Q: What does RPBE on r²SCAN geometries give for Ni dissolved in tantalum (P4_2/mnm) (remark: the same calculation in r2SCAN missed its lab check; this route is in doubt)?
A: The activation energy for interstitial diffusion at equilibrium, referenced to the most stable site is 2.73 eV.